In2Al3N3P2 (R3m) was studied in MS0, where its V/N equals 16.0 Å^3/atom. PtRh2Sc3 (P4/mmm) (biaxially strained by -1% in the (001) plane) was studied in hybrid DFT (HSE06) (remark: doubtful: the k-mesh, or the interpolation on it, may be too coarse), where its electronic density of states near the Fermi level (within about 0.2 eV) equals 0.334 states/eV per atom, its strain energy per atom equals 3.248 meV/atom and its average in-plane stress (tensile positive) equals -3.116 GPa. Within DFT-PBEsol, Co7Pt (Fm-3m) (+3% biaxial strain in the (001) plane) is found to have a V/N of 11.4 Å^3/atom. Within DFT (r2SCAN), InSnAu2Co (P3m1) (spins antiparallel between neighbouring (10-11) planes) is found to have an electronic density of states near the Fermi level (within about 0.4 eV) of 0.405 states/eV per atom and a maximum spin magnetic moment on a single atom of 1.508 μ_B.